Calculated properties

W3Ta2NbAl2 (Pm)
functional: r2SCAN meta-GGA
average of the 14 shortest interatomic distances from the Nb site: 2.947 Å

Nb2Mo5 (C2/m)
functional: r2SCAN meta-GGA
average of the 14 shortest interatomic distances from the Nb site: 2.951 Å